adsorbed Al(CH3)F on Mo(111) by r2SCAN+rVV10//rev-vdW-DF2 (remark: the same calculation in rev-vdW-DF2 missed its lab check; some starts fell apart, so it may be short-lived) => ΔE_form (ref. Al(s), CH4(g), HF(g), H2(g)) -3.36 eV
Rh(CH3C(O)CHC(CH2)O)(acac)2 adsorbed on Rh(111) precovered with 23.5 B per nm², 1.57 nm² cell, acac: acetylacetonate by rev-vdW-DF2 (remark: this method missed its lab check on clean surfaces; the surface itself rearranges; the layer rearranges into a higher form than its reference, and a lower one may exist; the layer has a lower arrangement that the search missed; the search may have missed a lower arrangement of the layer) => ΔE_form (ref. Rh(s), CH4(g), H2O(g), H2(g)) 12.78 eV, change in adsorbate binding energy from the clean surface (positive = weakened, negative = strengthened) -0.82 eV
Mo/N-terminated β-Mo2N(001) with adsorbed Mo(NH3) by r2SCAN+rVV10//rev-vdW-DF2 (remark: the same calculation in rev-vdW-DF2 missed its lab check) => ΔEf vs. Mo(s) and NH3(g) 0.70 eV
cyclo[CCHCHCHCH] adsorbed on silicon-terminated C54-TiSi2(111) by rev-vdW-DF2 (remark: this method missed its lab check; the surface itself rearranges) => ΔE_form (ref. CH4(g) and H2(g)) 5.61 eV
adsorbed CH3C(C)(CH3)NH2 on Ru(0001) by rev-vdW-DF2 (remark: this method missed its lab check) => formation energy w.r.t. CH4(g) + NH3(g) + H2(g) 1.82 eV
CH2NC* on Si-terminated Mo5Si3(110) by rev-vdW-DF2 (remark: this method missed its lab check) => formation energy w.r.t. CH4(g) + NH3(g) + H2(g) 3.00 eV
adsorbed CHCHCHCCHO on Ir(111) by RPBE//rev-vdW-DF2 (remark: the same calculation in rev-vdW-DF2 missed its lab check) => formation energy w.r.t. CH4(g) + H2O(g) + H2(g) 6.90 eV
BC* on Al-terminated Al3Ta(110) by RPBE//rev-vdW-DF2 (remark: the same calculation in rev-vdW-DF2 missed its lab check) => formation energy w.r.t. BH3(g) + CH4(g) + H2(g) 1.99 eV
atomic H adsorbed on Al-terminated θ-CuAl2(001) by rev-vdW-DF2 (remark: this method missed its lab check) => reaction energy of formation from gaseous H2 -0.09 eV
COOH adsorbed on Si-terminated PtSi(011) (axes b < a < c) by rev-vdW-DF2 (remark: this method missed its lab check) => formation energy w.r.t. H2O(g) + CH4(g) + H2(g) 1.40 eV
one added water molecule (whole or as two hydroxyls) in amorphous InGaZnO4 (cooled at 3 K/ps), at a site beside a void where it rests at charge 0 as two hydroxyls, with O bonded to Ga at 1.91 Å, Zn at 2.01 Å, Zn at 2.09 Å, and O bonded to Ga at 2.01 Å, In at 2.26 Å, Fermi level at the conduction band minimum, against water vapour by HSE06 (remark: a learned potential made the glass; not checked against measurements, and a related check on crystals missed; without dispersion; one site in one model) => E_f (q = 0) -1.14 eV
F_O defect in a-In-Ga-O (In/Ga = 2/1), O site with Ga–O = 1.90 Å and In–O = 2.14, 2.20, 2.43 Å before defect formation, EF = E_CBM, chemical potentials from ½F2 and ½O2 by DD-PBE0 (remark: a learned potential made the glass; not checked against measurements; one site in one model) => E_f (q = +1) -0.94 eV